DFT results

[DFT-r2SCAN] Hf2S in P63/mmc: density of states within about 0.2 eV of the Fermi level = 0.413 states/eV per atom, Drude plasma energy (mean over directions) = 2.975 eV, Drude plasma energy (in the basal plane) = 2.966 eV, Drude plasma energy (along c) = 2.993 eV, resistivity times mean free path, ρλ (mean over directions) = 24.68 10⁻¹⁶ Ω m², resistivity times mean free path, ρλ (in the basal plane) = 23.81 10⁻¹⁶ Ω m²
[mBEEF] rhombohedral AlGaO2 in R-3m, -1.2% uniaxial strain parallel to [1-100]: density of states within about 0.2 eV of the Fermi level = 0.021 states/eV per atom, energy relative to the unstrained cell = 1.211 meV/atom, uniaxial stress, positive in tension = -4.069 GPa
[r²SCAN+SOC] tetragonal AgCo3Ru2 in P4/mmm (remark: doubtful): density of states within about 0.2 eV of the Fermi level = 1.010 states/eV per atom
[DFT-HSE06] orthorhombic tungsten monoboride, uniaxial [010] strain of +2.4%, laterally clamped: density of states within about 0.2 eV of the Fermi level = 0.344 states/eV per atom, mean Fermi velocity = 7.544 10⁵ m/s, energy relative to the unstrained cell = 9.900 meV/atom, uniaxial stress, positive in tension = 12.40 GPa
[SG4] tetragonal La4Se3Sn in I4/mmm, uniaxial [100] strain of +1.6%, laterally clamped: density of states within about 0.2 eV of the Fermi level = 0.445 states/eV per atom, energy relative to the unstrained cell = 3.591 meV/atom, uniaxial stress, positive in tension = 2.456 GPa
[rSCAN] tetragonal SbSc2Te in P4/mmm: density of states within about 0.2 eV of the Fermi level = 0.494 states/eV per atom, mean Fermi velocity = 5.388 10⁵ m/s
[DFT-PBEsol] Pd4Zn3Al in I4/mmm: density of states within about 0.2 eV of the Fermi level = 0.338 states/eV per atom, elastic constant C11 = 275.4 GPa, elastic constant C12 = 79.50 GPa, elastic constant C13 = 143.8 GPa, elastic constant C33 = 228.9 GPa, elastic constant C44 = 83.34 GPa
[DFT-r2SCAN] tetragonal Hf2PtV in P4/mmm: density of states within about 0.2 eV of the Fermi level = 0.980 states/eV per atom, mean Fermi velocity = 3.748 10⁵ m/s, Drude plasma energy (mean over directions) = 5.092 eV, Drude plasma energy (in the basal plane) = 5.573 eV, Drude plasma energy (along c) = 3.957 eV, resistivity times mean free path, ρλ (mean over directions) = 8.462 10⁻¹⁶ Ω m²
[mBEEF] CoNi5 in P4/mmm, +1.6% uniaxial strain along [110], other dimensions held: density of states within about 0.2 eV of the Fermi level = 1.021 states/eV per atom, spin polarisation near the Fermi level = -74.15 %, largest spin moment on one atom = 1.964 μB
[DFT-HSE06] monoclinic Al2As3In2P in C2/m, (001) biaxial strain, ε = +2.4%: density of states within about 0.2 eV of the Fermi level = 0.302 states/eV per atom, energy relative to the unstrained cell = 10.69 meV/atom, mean in-plane stress, positive in tension = 3.438 GPa
[LDA (VWN)] NbRuSi in P-6m2, +3% biaxial strain in the (10-10) plane, other dimensions held: density of states within about 0.2 eV of the Fermi level = 0.581 states/eV per atom, mean Fermi velocity = 4.891 10⁵ m/s
[HSE03] orthorhombic AuPd3W2 in Pmm2: density of states within about 0.2 eV of the Fermi level = 0.439 states/eV per atom
[DFT-PBEsol] trigonal IrMg6Pd2 in P-3m1: density of states within about 0.2 eV of the Fermi level = 0.366 states/eV per atom
[DFT-HSE06] hexagonal molybdenum monoarsenide (MoAs) in P-6m2: density of states within about 0.2 eV of the Fermi level = 0.284 states/eV per atom, mean Fermi velocity = 8.102 10⁵ m/s
[SCAN] tetragonal SnTiZr in P4/nmm: density of states within about 0.2 eV of the Fermi level = 0.911 states/eV per atom
[DFT-PBEsol] Ti4CO in P2/m, on the lattice of Zr4CO: density of states within about 0.2 eV of the Fermi level = 1.042 states/eV per atom
[DFT-r2SCAN] hexagonal AlCTaTi in P63mc: density of states within about 0.2 eV of the Fermi level = 0.340 states/eV per atom
[PBEsol+SOC] rhombohedral CoNi in R-3m: density of states within about 0.2 eV of the Fermi level = 1.126 states/eV per atom, largest spin moment on one atom = 1.645 μB, largest orbital moment on one atom, in size = 0.069 μB [lab value: CoNi (Fm-3m): ordered moment = 1.8 μB (for Co, neutron diffraction)]
[DFT-PBEsol] cubic AlPt3, (110) biaxial strain, ε = +0.8%: density of states within about 0.2 eV of the Fermi level = 0.665 states/eV per atom, mean Fermi velocity = 3.841 10⁵ m/s, energy relative to the unstrained cell = 2.544 meV/atom, mean in-plane stress, positive in tension = 3.462 GPa
[DFT-HSE06] cubic AlCuMgPt in F-43m: density of states within about 0.2 eV of the Fermi level = 0.242 states/eV per atom, mean Fermi velocity = 12.76 10⁵ m/s
[optB86b-vdW] trigonal CNNb2W2 in P3m1: density of states within about 0.2 eV of the Fermi level = 0.505 states/eV per atom
[DFT-HSE06] cubic CuRhYZn in F-43m: density of states within about 0.2 eV of the Fermi level = 0.459 states/eV per atom, mean Fermi velocity = 6.587 10⁵ m/s, shear modulus (Hill average) = 4.21 GPa, Young's modulus (Hill average) = 12.46 GPa, elastic constant C11 = 109.6 GPa, elastic constant C12 = 101.3 GPa
[TPSS] orthorhombic RuV5 in Cmmm: density of states within about 0.2 eV of the Fermi level = 0.982 states/eV per atom
[DFT-r2SCAN] TaNb3CN in Cm, on the lattice of TaMo3CN: density of states within about 0.2 eV of the Fermi level = 0.597 states/eV per atom, Drude plasma energy (mean over directions) = 5.121 eV, resistivity times mean free path, ρλ (mean over directions) = 9.078 10⁻¹⁶ Ω m²
[DFT-r2SCAN] tetragonal CuInPt2 in I4/mmm: density of states within about 0.2 eV of the Fermi level = 0.267 states/eV per atom, mean Fermi velocity = 9.999 10⁵ m/s, Drude plasma energy (mean over directions) = 7.083 eV, Drude plasma energy (in the basal plane) = 6.354 eV, Drude plasma energy (along c) = 8.352 eV, resistivity times mean free path, ρλ (mean over directions) = 10.57 10⁻¹⁶ Ω m²
[BEEF-vdW] tetragonal BaSe2Te in P4mm, (001) biaxial strain, ε = +2% (remark: doubtful: the k-points may have missed a band edge, or a crossing of bands): density of states within about 0.2 eV of the Fermi level = 0.092 states/eV per atom
[BEEF-vdW] VTe2 in P-3m1, on the lattice of SnTe2: density of states within about 0.2 eV of the Fermi level = 1.705 states/eV per atom, mean Fermi velocity = 1.972 10⁵ m/s, spin polarisation near the Fermi level = 67.01 %, largest spin moment on one atom = 2.009 μB
[DFT-HSE06] LaCo2SnSi in I4mm: density of states within about 0.2 eV of the Fermi level = 0.280 states/eV per atom
[rev-vdW-DF2] tetragonal C4GePb5 in I-4m2, (001) biaxial strain, ε = +0.5%: density of states within about 0.2 eV of the Fermi level = 0.159 states/eV per atom
[DFT-PBEsol] cubic Cu7Ga in Fm-3m (remark: doubtful: the k-mesh, or the interpolation on it, may be too coarse): density of states within about 0.2 eV of the Fermi level = 0.255 states/eV per atom
[DFT (LDA)] rhombohedral AlAsBiGa in R3m: density of states within about 0.2 eV of the Fermi level = 0.066 states/eV per atom
[vdW-DF-C09] cubic NbVW2 in Fm-3m: density of states within about 0.2 eV of the Fermi level = 0.717 states/eV per atom, mean Fermi velocity = 6.372 10⁵ m/s